Relaxed structures from a DFT study of an O vacancy near the interface of SiO2 on the polar faces of Al0.25Ga0.75N

They can include metastable forms and reference structures, such as a clean host or a free molecule. Learned potentials proposed many of the starting structures, and made any amorphous part.

A periodic cell (Al20Ga59H6N75O72Si33, charge -2), relaxed in r2SCAN:
265
Lattice="11.4786 0 0 -0.4415 11.4701 0 0.8757 -0.6175 24.9292" pbc="T T T"
N 2.265 8.841 0.406
N 8.46 7.182 0.48
N 9.365 4.157 0.642
N 4.587 11.055 0.553
N 6.21 4.891 0.708
N 3.263 5.715 0.68
N 0.122 6.445 0.658
N 5.394 7.926 0.651
N 1.835 0.41 0.828
N 7.186 1.902 0.829
N 0.998 3.392 0.808
N 10.719 9.562 0.801
N 7.747 10.32 0.799
N 10.337 1.135 0.891
N 4.096 2.698 0.922
Ga 7.996 5.404 1.236
Ga 1.884 7.028 1.233
Ga 10.26 7.712 1.211
Ga 4.059 9.292 1.191
Ga 6.756 0.083 1.324
Ga 3.704 0.847 1.28
Ga 11.117 4.698 1.306
Al 4.985 6.169 1.349
Ga 7.183 8.515 1.292
Al 1.013 10.062 1.256
Al 0.556 1.657 1.43
Ga 8.972 2.393 1.375
Ga 2.748 3.974 1.401
Al 9.448 10.854 1.399
Ga 5.873 3.168 1.474
N 3.683 0.855 3.243
N 11.127 4.69 3.242
N 7.99 5.446 3.209
N 4.967 6.215 3.242
N 1.933 7.011 3.207
N 10.233 7.719 3.174
N 7.115 8.485 3.225
N 4.065 9.223 3.178
N 1.059 9.982 3.157
N 6.73 0.091 3.262
N 0.585 1.649 3.284
N 8.927 2.409 3.307
N 2.766 3.999 3.324
N 9.399 10.796 3.262
N 5.866 3.208 3.378
Al 5.379 7.985 3.845
Al 2.338 8.758 3.85
Ga 10.736 9.503 3.833
Ga 1.906 0.328 3.853
Ga 10.278 1.127 3.897
Ga 7.165 1.876 3.947
Ga 4.079 2.653 3.928
Ga 0.989 3.441 3.926
Ga 9.351 4.21 3.903
Al 6.276 4.974 3.907
Al 3.22 5.748 3.885
Ga 0.124 6.48 3.85
Ga 8.472 7.219 3.87
Ga 7.616 10.277 3.89
Ga 4.528 11.021 3.894
N 5.362 8.021 5.742
N 1.886 0.34 5.781
N 10.261 1.12 5.813
N 0.95 3.455 5.845
N 9.396 4.217 5.836
N 6.277 4.968 5.793
N 3.187 5.756 5.775
N 0.143 6.45 5.804
N 8.471 7.238 5.806
N 2.356 8.735 5.754
N 10.718 9.511 5.76
N 7.565 10.311 5.827
N 4.545 11.007 5.844
N 7.14 1.841 5.87
N 4.067 2.649 5.856
Ga 0.559 1.626 6.437
Ga 8.93 2.403 6.441
Al 11.134 4.703 6.441
Al 1.884 6.988 6.405
Ga 10.255 7.739 6.43
Al 4.084 9.249 6.431
Ga 1.004 10.02 6.428
Ga 9.377 10.785 6.413
Al 6.709 0.089 6.463
Ga 3.644 0.839 6.469
Ga 5.847 3.184 6.493
Ga 2.739 3.964 6.452
Ga 8.032 5.458 6.511
Ga 4.96 6.242 6.497
Ga 7.126 8.505 6.468
N 6.696 0.116 8.344
N 8.917 2.398 8.347
N 11.124 4.675 8.314
N 1.883 6.964 8.282
N 10.221 7.751 8.347
N 4.124 9.222 8.32
N 9.366 10.781 8.321
N 3.607 0.878 8.41
N 0.574 1.591 8.353
N 5.813 3.22 8.44
N 2.776 3.923 8.378
N 7.087 8.475 8.411
N 0.994 10.078 8.351
N 7.983 5.427 8.452
N 5.007 6.231 8.474
Ga 10.242 1.103 8.943
Ga 0.085 6.48 8.929
Al 1.85 0.342 9.011
Ga 7.167 1.902 9.037
Al 4.065 2.667 8.956
Ga 0.984 3.399 9.003
Ga 9.37 4.158 9.041
Ga 2.31 8.777 8.976
Ga 7.596 10.284 8.97
Ga 4.502 11.014 9.003
Al 6.269 4.948 9.147
Ga 3.209 5.706 9.054
Ga 8.469 7.233 9.078
Al 5.373 7.999 9.12
Ga 10.705 9.533 9.051
N 10.232 1.125 10.836
N 4.059 2.681 10.806
N 0.119 6.513 10.838
N 2.346 8.689 10.846
N 1.839 0.446 10.866
N 0.95 3.366 10.925
N 10.618 9.54 10.943
N 7.574 10.31 10.871
N 7.231 1.907 10.979
N 9.394 4.09 10.966
N 3.15 5.715 11.043
N 8.467 7.209 11.003
N 4.45 10.989 10.988
N 6.271 4.926 11.106
N 5.351 8.038 11.062
Al 1.836 7.012 11.242
Ga 3.6 0.896 11.276
Ga 6.683 0.115 11.505
Al 0.503 1.589 11.461
Ga 11.175 4.717 11.494
Ga 9.341 10.819 11.469
Al 8.999 2.34 11.647
Ga 5.792 3.076 11.604
Ga 7.179 8.537 11.627
Ga 2.706 3.874 11.654
Ga 8.123 5.412 11.683
Ga 10.26 7.782 11.674
Al 3.925 9.227 11.653
Ga 4.932 6.236 11.803
Ga 0.902 10.052 12.131
O 11.64 1.306 13.13
O 5.299 2.173 13.146
H 2.745 3.727 13.175
O 11.411 5.191 13.236
H 10.38 7.787 13.196
O 6.837 -0.11 13.275
O 3.342 9.026 13.288
O 8.707 5.293 13.409
O 7.558 8.929 13.389
O 9.47 -0.323 13.572
Si 10.135 1.313 13.748
O 4.967 6.205 13.653
Si 7.502 10.429 13.956
Si 10.122 5.303 14.18
Si 5.37 2.37 14.733
Si 3.265 9.156 14.887
O 6.476 3.562 14.967
Si 4.336 6.303 15.13
O 3.859 2.692 15.232
O 10.237 4.053 15.207
O 10.165 6.586 15.212
O 4.303 10.347 15.178
O 10.504 1.533 15.346
O 3.115 5.213 15.26
O 3.687 7.731 15.484
O 7.018 10.482 15.513
O 1.244 3.197 15.616
O 5.886 1.155 15.67
Si 2.771 3.728 15.811
O 1.888 9.458 15.755
Si 11.141 2.932 15.909
Si 5.533 11.037 15.929
O 7.953 5.493 16.107
Si 7.302 3.994 16.276
O 5.39 6.19 16.393
Si 9.086 6.65 16.392
O 8.677 8.226 16.617
O 10.935 9.67 16.717
O 8.345 2.877 16.804
Si 1.018 9.378 17.116
O 3.023 3.79 17.397
Si 9.497 9.376 17.425
O 10.829 2.99 17.522
O 6.234 4.059 17.511
O 5.268 10.661 17.476
Si 5.808 5.584 17.841
O 9.673 6.222 17.849
O 8.594 10.695 17.755
O 1.097 7.948 17.943
Si 9.313 2.89 18.111
O 1.535 10.531 18.176
Si 3.212 4.612 18.746
O 7.102 6.193 18.666
O 4.517 5.58 18.804
O 9.915 8.869 18.917
Si 5.554 -0.383 19.009
O 9.161 1.545 18.981
O 1.935 5.576 18.96
Si 8.647 5.73 19.004
Si 8.59 0.047 19.104
O 4.572 0.91 19.14
O 8.865 4.121 19.09
Si 1.487 7.092 19.278
O 7.027 0.105 19.433
Si 1.775 -0.376 19.689
O 3.424 3.44 19.825
O 4.599 9.763 19.831
O 2.146 1.185 19.892
O 2.734 7.853 19.974
Si 3.622 1.862 20.062
O 11.29 10.845 20.137
Si 10.068 9.806 20.233
O 11.741 6.868 20.349
O 9.088 6.431 20.389
O 8.774 10.743 20.392
Si 3.377 9.144 20.703
O 2.254 10.305 20.76
Si 10.354 7.107 21.132
O 10.233 8.701 21.381
O 4.323 1.897 21.514
O 5.753 -0.266 22.085
O 3.67 8.685 22.245
Si 5.231 1.154 22.594
O 10.213 6.472 22.659
O 6.167 8.626 23.121
O 5.33 4.168 23.202
O 11.487 4.23 23.249
O 1.56 7.309 23.189
O 10.163 1.906 23.34
O 8.764 4.097 23.325
O 2.735 4.715 23.296
O 1.523 0.882 23.45
O 6.438 1.927 23.357
O 7.417 6.256 23.368
O 8.175 -0.563 23.527
O 4.69 6.594 23.492
O 8.74 8.335 23.511
Si 2.683 8.392 23.518
Ga 5.992 10.356 23.515
Ga 1.16 5.572 23.639
O 1.97 9.869 23.616
O 10.311 10.361 23.583
O 4.103 0.655 23.726
Ga 7.005 3.715 23.702
Si 8.97 6.755 23.674
Ga 11.258 0.6 23.848
Si 10.187 3.452 23.757
Si 4.187 5.071 23.81
Si 6.153 7.226 23.805
Si 2.684 -0.055 24.001
Si 8.84 9.861 23.96
H 8.019 1.256 24.734
H 1.903 2.765 24.712
H 11.542 9.033 24.709
H 5.063 2.131 24.839

A periodic cell (Al20Ga59H6N75O72Si33, charge +2), relaxed in r2SCAN:
265
Lattice="11.4786 0 0 -0.4415 11.4701 0 0.8757 -0.6175 24.9292" pbc="T T T"
N 8.496 7.175 0.504
N 2.299 8.838 0.462
N 4.632 11.061 0.593
N 9.404 4.155 0.702
N 3.295 5.719 0.734
N 0.161 6.446 0.723
N 5.425 7.935 0.696
N 6.241 4.894 0.761
N 1.879 0.412 0.88
N 10.374 1.13 0.946
N 7.228 1.904 0.884
N 1.032 3.395 0.867
N 10.755 9.566 0.862
N 7.791 10.327 0.854
N 4.134 2.699 0.961
Ga 10.294 7.715 1.237
Ga 4.096 9.301 1.217
Ga 3.748 0.848 1.299
Ga 8.032 5.406 1.259
Ga 1.922 7.034 1.274
Ga 7.221 8.519 1.309
Al 1.053 10.065 1.292
Ga 6.797 0.084 1.355
Ga 9.017 2.392 1.416
Ga 2.786 3.977 1.431
Ga 11.152 4.702 1.351
Al 5.021 6.178 1.381
Al 0.594 1.655 1.468
Ga 5.911 3.171 1.508
Al 9.488 10.856 1.454
N 10.277 7.734 3.227
N 4.108 9.235 3.232
N 1.101 9.99 3.219
N 6.78 0.097 3.32
N 3.727 0.862 3.286
N 0.625 1.651 3.34
N 11.168 4.701 3.308
N 8.039 5.459 3.261
N 5.008 6.232 3.288
N 1.974 7.025 3.27
N 7.163 8.495 3.268
N 9.448 10.804 3.337
N 8.978 2.414 3.373
N 5.912 3.214 3.429
N 2.809 4.008 3.372
Ga 1.954 0.335 3.872
Ga 10.324 1.133 3.942
Ga 4.119 2.658 3.935
Ga 1.034 3.446 3.943
Ga 9.391 4.22 3.935
Al 6.318 4.991 3.916
Al 3.264 5.763 3.906
Ga 0.167 6.498 3.873
Ga 8.519 7.236 3.89
Al 5.427 8.001 3.866
Al 2.386 8.771 3.888
Ga 10.786 9.508 3.874
Ga 7.664 10.28 3.921
Ga 4.571 11.029 3.909
Ga 7.213 1.883 3.972
N 1.94 0.351 5.831
N 6.321 4.999 5.821
N 3.235 5.78 5.819
N 5.421 8.048 5.792
N 2.409 8.757 5.831
N 10.777 9.523 5.843
N 10.315 1.128 5.902
N 7.196 1.859 5.93
N 4.11 2.659 5.886
N 0.998 3.459 5.885
N 9.438 4.229 5.909
N 0.188 6.476 5.863
N 8.529 7.268 5.857
N 7.628 10.321 5.899
N 4.594 11.023 5.888
Ga 2.788 3.981 6.434
Al 11.196 4.723 6.435
Al 1.928 7.003 6.424
Al 6.756 0.097 6.463
Ga 3.699 0.852 6.475
Ga 0.629 1.636 6.453
Ga 8.98 2.413 6.471
Ga 5.885 3.215 6.458
Ga 8.069 5.498 6.502
Ga 5.01 6.274 6.5
Ga 10.302 7.751 6.472
Ga 7.18 8.514 6.502
Al 4.147 9.273 6.455
Ga 1.062 10.047 6.458
Ga 9.434 10.788 6.454
N 11.208 4.706 8.329
N 1.932 6.985 8.343
N 6.74 0.118 8.366
N 3.667 0.902 8.448
N 0.662 1.593 8.416
N 5.847 3.265 8.424
N 2.82 3.952 8.375
N 4.193 9.253 8.387
N 1.07 10.114 8.447
N 9.447 10.779 8.431
N 8.973 2.404 8.463
N 8.021 5.493 8.472
N 5.067 6.282 8.514
N 10.269 7.773 8.451
N 7.147 8.494 8.492
Ga 10.356 1.111 8.929
Ga 7.128 1.919 8.941
Al 4.104 2.699 8.923
Ga 9.428 4.261 8.921
Ga 2.395 8.783 8.915
Ga 1.057 3.414 8.99
Ga 3.288 5.71 9.025
Ga 0.137 6.491 8.96
Ga 7.631 10.302 8.972
Ga 4.549 11.062 9.039
Al 1.959 0.389 9.069
Al 6.312 4.979 9.127
Ga 10.801 9.526 9.072
Ga 8.508 7.262 9.17
Al 5.438 8.036 9.175
N 4.069 2.751 10.76
N 9.447 4.179 10.848
N 10.297 1.167 10.934
N 7.198 1.947 10.923
N 1.019 3.333 10.922
N 0.177 6.507 10.919
N 2.378 8.716 10.855
N 7.662 10.338 10.897
N 1.955 0.424 11.046
Al 8.959 2.434 11.024
N 3.238 5.758 11.024
N 6.315 4.944 11.101
N 10.83 9.571 11.126
N 4.533 11.059 11.05
Al 1.912 6.984 11.182
N 8.528 7.24 11.177
N 5.385 8.13 11.213
Ga 11.233 4.678 11.427
Ga 9.424 10.83 11.35
Ga 6.782 0.152 11.544
Ga 3.787 1.038 11.543
Al 0.56 1.626 11.593
Ga 5.777 3.113 11.564
Ga 2.758 3.93 11.63
Ga 1.198 10.066 11.599
Ga 8.137 5.365 11.706
Al 3.951 9.365 11.665
Ga 5.002 6.253 11.82
Ga 10.346 7.733 11.824
Ga 7.258 8.631 11.791
O 4.957 1.943 13.007
O 2.594 9.812 13.091
H 2.767 3.838 13.15
O 11.318 4.724 13.227
O 7.134 0.283 13.297
O 11.687 1.281 13.276
O 8.603 4.636 13.366
H 10.563 7.709 13.352
O 7.838 9.327 13.439
O 5.121 6.066 13.649
Si 10.019 4.587 14.115
Si 7.586 10.752 14.167
O 9.504 0.113 14.277
Si 10.655 1.212 14.473
O 3.359 7.736 14.452
Si 5.051 2.274 14.614
Si 3.018 9.299 14.621
O 6.222 3.418 14.711
O 10.213 2.968 14.815
O 4.409 10.096 14.759
Si 4.223 6.436 14.939
O 3.575 2.753 15.082
O 3.069 5.329 15.231
O 10.134 5.657 15.325
O 5.436 1.054 15.579
O 6.816 10.614 15.59
O 1.105 3.605 15.774
Si 2.714 3.887 15.84
O 7.629 5.596 15.78
O 1.994 9.487 15.835
Si 5.247 10.955 15.847
O 11.342 1.221 15.948
Si 6.974 4.1 15.981
Si 11.269 2.836 16.215
Si 9 6.369 16.254
O 5.046 6.69 16.35
O 8.956 8.004 16.283
O 8.078 3.081 16.588
O 11.05 9.573 16.584
O 5.827 4.316 17.096
Si 9.601 9.2 17.215
Si 1.071 9.327 17.176
O 4.665 10.525 17.28
O 3.035 3.814 17.39
O 8.665 10.519 17.412
O 10.489 3.242 17.539
Si 5.542 5.815 17.668
O 9.385 5.97 17.763
O 1.135 7.866 17.917
Si 8.919 2.943 17.982
O 1.525 10.478 18.233
O 8.855 1.444 18.525
O 6.885 6.268 18.494
Si 8.48 -0.122 18.692
O 4.358 5.674 18.742
O 9.915 8.762 18.745
Si 3.142 4.598 18.786
Si 4.889 10.939 18.843
O 6.906 -0.237 18.884
O 1.812 5.482 19.024
Si 8.341 5.667 18.962
O 4.54 0.857 19.141
O 8.371 4.028 19.058
Si 1.387 7.02 19.313
Si 1.711 -0.428 19.751
O 3.423 3.389 19.797
O 4.451 9.673 19.771
O 2.111 1.133 19.927
O 8.671 10.716 20.037
Si 3.598 1.808 20.085
O 2.597 7.772 20.065
Si 9.949 9.744 20.061
O 11.205 10.752 20.094
O 8.892 6.355 20.299
O 11.551 6.862 20.266
Si 3.281 9.076 20.74
O 2.167 10.248 20.828
Si 10.153 7.066 21.049
O 9.937 8.663 21.241
O 4.315 1.863 21.523
O 5.809 -0.262 22.07
O 3.662 8.657 22.264
Si 5.254 1.142 22.602
O 10.099 6.446 22.57
O 5.353 4.177 23.245
O 6.168 8.633 23.16
O 11.484 4.276 23.299
O 1.56 7.308 23.251
O 6.447 1.927 23.378
O 10.207 1.909 23.399
O 8.784 4.096 23.396
O 2.758 4.697 23.355
O 7.405 6.251 23.409
O 1.562 0.881 23.509
Ga 6.037 10.372 23.519
O 8.222 -0.562 23.571
O 4.687 6.606 23.551
O 8.755 8.327 23.582
Si 2.703 8.376 23.565
O 10.358 10.342 23.615
Ga 7.023 3.708 23.735
Ga 1.197 5.569 23.692
Si 8.961 6.74 23.691
O 2.003 9.856 23.685
O 4.152 0.62 23.753
Si 10.214 3.455 23.809
Si 6.157 7.235 23.844
Ga 11.294 0.587 23.887
Si 4.209 5.072 23.857
Si 2.724 -0.063 24.045
Si 8.883 9.857 24.004
H 8.07 1.259 24.787
H 1.933 2.766 24.77
H 11.573 9.049 24.77
H 5.107 2.131 24.876

A periodic cell (Al20Ga59H6N75O72Si33, charge +2), relaxed in r2SCAN:
265
Lattice="11.4786 0 0 -0.4415 11.4701 0 0.8757 -0.6175 24.9292" pbc="T T T"
N 8.502 7.184 0.495
N 2.301 8.839 0.457
N 4.63 11.069 0.6
N 9.41 4.155 0.711
N 3.3 5.717 0.742
N 0.165 6.444 0.732
N 5.429 7.935 0.697
N 6.247 4.895 0.768
N 7.792 10.327 0.847
N 1.884 0.412 0.884
N 10.378 1.129 0.949
N 7.233 1.903 0.892
N 1.038 3.391 0.879
N 10.761 9.57 0.862
N 4.14 2.698 0.981
Ga 10.298 7.717 1.24
Ga 4.099 9.303 1.219
Ga 3.75 0.848 1.324
Ga 8.038 5.411 1.261
Ga 1.928 7.034 1.279
Ga 7.224 8.519 1.313
Al 1.06 10.064 1.3
Ga 6.798 0.083 1.364
Ga 9.021 2.389 1.427
Ga 2.791 3.975 1.448
Ga 11.159 4.697 1.364
Al 5.026 6.178 1.389
Al 0.597 1.651 1.48
Ga 5.918 3.171 1.519
Al 9.488 10.855 1.458
N 10.278 7.727 3.228
N 4.11 9.23 3.234
N 1.104 9.989 3.227
N 6.779 0.089 3.327
N 3.728 0.854 3.308
N 11.175 4.689 3.32
N 8.04 5.45 3.262
N 5.011 6.223 3.296
N 1.978 7.018 3.273
N 7.163 8.49 3.271
N 9.447 10.801 3.339
N 0.628 1.642 3.354
N 8.982 2.402 3.384
N 5.916 3.204 3.439
N 2.812 3.996 3.391
Ga 1.956 0.33 3.899
Ga 9.392 4.211 3.94
Al 6.322 4.979 3.929
Al 3.267 5.754 3.917
Ga 0.17 6.49 3.877
Ga 8.517 7.226 3.894
Al 5.425 7.994 3.875
Al 2.389 8.764 3.893
Ga 10.784 9.505 3.877
Ga 7.664 10.274 3.932
Ga 4.574 11.02 3.929
Ga 10.33 1.124 3.961
Ga 7.215 1.873 3.987
Ga 4.128 2.649 3.959
Ga 1.037 3.432 3.968
N 6.323 4.974 5.835
N 3.235 5.764 5.827
N 5.412 8.035 5.8
N 2.407 8.746 5.828
N 10.772 9.518 5.839
N 1.945 0.346 5.864
N 10.328 1.115 5.927
N 7.2 1.84 5.943
N 4.122 2.64 5.913
N 1.003 3.437 5.922
N 9.439 4.21 5.908
N 0.189 6.46 5.863
N 8.521 7.248 5.856
N 7.628 10.311 5.907
N 4.598 11.009 5.909
Al 11.188 4.71 6.442
Al 1.931 6.994 6.431
Al 6.759 0.083 6.493
Ga 3.71 0.835 6.511
Ga 0.632 1.616 6.502
Ga 8.981 2.399 6.482
Ga 5.898 3.192 6.498
Ga 2.804 3.966 6.45
Ga 8.073 5.474 6.514
Ga 5.011 6.253 6.507
Ga 10.298 7.742 6.457
Ga 7.174 8.502 6.502
Al 4.137 9.261 6.476
Ga 1.059 10.028 6.463
Ga 9.431 10.774 6.474
N 11.188 4.688 8.334
N 1.931 6.974 8.343
N 6.75 0.101 8.4
N 2.841 3.929 8.395
N 10.258 7.767 8.411
N 4.167 9.241 8.406
N 1.056 10.095 8.428
N 3.681 0.872 8.495
N 0.663 1.57 8.531
N 8.979 2.379 8.459
N 5.866 3.225 8.472
N 8.028 5.451 8.481
N 5.064 6.244 8.513
N 7.128 8.474 8.479
N 9.434 10.77 8.453
Ga 0.121 6.491 8.932
Ga 10.315 1.093 8.954
Ga 7.166 1.888 9.017
Al 4.119 2.671 8.972
Ga 1.066 3.45 8.971
Ga 9.423 4.212 8.976
Ga 3.279 5.703 9.039
Ga 2.36 8.779 8.969
Ga 7.624 10.268 9.004
Al 1.988 0.312 9.095
Al 6.317 4.955 9.147
Ga 8.505 7.241 9.127
Ga 10.799 9.506 9.085
Ga 4.576 11.03 9.094
Al 5.41 8.005 9.16
N 4.091 2.721 10.82
N 1.035 3.384 10.922
N 9.455 4.13 10.909
N 0.141 6.516 10.863
N 2.278 8.744 10.89
N 7.655 10.286 10.929
N 7.249 1.897 11.005
N 3.195 5.747 11.035
N 1.979 0.378 11.108
N 10.329 1.146 11.085
N 6.319 4.926 11.126
N 8.508 7.226 11.091
N 5.32 8.074 11.138
N 10.796 9.544 11.06
N 4.572 11.017 11.129
Al 0.635 1.636 11.226
Al 1.864 6.997 11.181
Al 8.986 2.41 11.269
Ga 9.416 10.775 11.38
Ga 11.23 4.718 11.455
Ga 3.825 0.994 11.571
Ga 5.821 3.089 11.595
Ga 6.83 0.105 11.694
Ga 2.777 3.932 11.668
Ga 8.152 5.402 11.71
Ga 7.174 8.531 11.703
Al 3.894 9.306 11.666
Ga 4.968 6.233 11.809
Ga 10.308 7.735 11.761
Ga 1.042 10.081 11.94
O 5.162 1.86 13.034
O 2.71 9.562 13.131
H 2.789 3.76 13.18
O 11.47 5.028 13.208
O 7.617 0.129 13.344
H 10.48 7.765 13.291
O 8.749 4.995 13.384
O 7.368 8.917 13.474
O 5.004 6.117 13.637
O 0.16 10.644 13.605
Si 10.176 4.843 14.128
Si 7.579 10.312 14.244
Si 5.281 2.264 14.626
O 9.181 10.511 14.61
O 10.264 3.296 14.693
O 6.419 3.447 14.656
Si 3.059 9.316 14.718
O 4.274 10.353 14.805
O 3.452 7.787 14.918
Si 10.715 10.928 14.865
Si 4.242 6.372 15.034
O 3.812 2.713 15.098
O 3.082 5.243 15.261
O 10.29 5.976 15.302
O 11.305 0.957 15.443
O 1.265 3.19 15.494
O 5.77 1.101 15.623
O 6.715 10.328 15.616
Si 11.271 2.575 15.745
Si 2.764 3.739 15.775
O 1.919 9.646 15.828
O 7.819 5.51 15.889
Si 5.272 10.984 15.9
Si 7.16 4.008 15.996
Si 9.104 6.455 16.27
O 8.92 8.102 16.288
O 10.957 9.87 16.341
O 5.197 6.482 16.369
O 8.215 2.918 16.542
O 5.989 4.131 17.112
O 10.7 2.844 17.249
Si 9.488 9.343 17.153
Si 1.027 9.468 17.154
O 4.635 10.61 17.327
O 2.96 3.709 17.358
O 8.523 10.594 17.422
Si 5.658 5.616 17.688
O 9.531 6.158 17.79
O 1.031 7.994 17.828
Si 9.177 2.815 17.851
O 1.308 10.621 18.24
O 6.988 6.077 18.534
O 8.979 1.428 18.632
O 10.107 8.999 18.601
Si 3.1 4.573 18.702
O 4.421 5.516 18.705
Si 8.42 -0.066 18.759
O 1.829 5.576 18.816
Si 5.282 -0.424 18.882
O 6.844 -0.054 18.945
O 8.75 3.99 18.89
Si 8.511 5.598 18.917
O 4.43 0.928 19.151
Si 1.378 7.078 19.195
Si 1.614 -0.359 19.82
O 3.266 3.436 19.823
O 4.43 9.765 19.795
O 2.622 7.822 19.898
Si 9.94 9.789 20.047
O 8.571 10.621 20.037
O 2.049 1.17 20.055
Si 3.526 1.875 20.135
O 11.596 6.888 20.213
O 11.117 10.868 20.231
O 8.977 6.25 20.307
Si 3.252 9.089 20.693
O 2.084 10.207 20.783
Si 10.2 7.032 21.028
O 9.918 8.623 21.132
O 4.325 1.934 21.53
O 5.783 -0.232 22.083
O 3.621 8.613 22.198
Si 5.248 1.183 22.61
O 10.142 6.476 22.572
O 6.137 8.652 23.175
O 5.364 4.192 23.25
O 11.491 4.277 23.302
O 1.548 7.316 23.26
O 6.458 1.945 23.382
O 10.203 1.915 23.406
O 8.795 4.118 23.404
O 2.763 4.705 23.36
O 7.413 6.271 23.398
O 1.559 0.878 23.512
O 8.759 8.34 23.55
Si 2.709 8.373 23.548
Ga 6.028 10.396 23.525
O 8.218 -0.555 23.565
O 4.686 6.614 23.557
O 10.354 10.348 23.601
Ga 7.032 3.723 23.744
Ga 1.2 5.571 23.704
Si 8.974 6.753 23.678
O 2.051 9.872 23.66
O 4.141 0.673 23.757
Si 10.22 3.461 23.818
Si 6.158 7.245 23.846
Ga 11.292 0.59 23.891
Si 4.214 5.078 23.864
Si 8.88 9.863 23.998
Si 2.732 -0.049 24.052
H 8.076 1.262 24.795
H 1.942 2.762 24.782
H 11.58 9.048 24.77
H 5.106 2.126 24.896
